Computed values

Mg2Mn2Ti [I4/mmm]; DFT-PBEsol (remark: doubtful); bulk modulus K: 75 GPa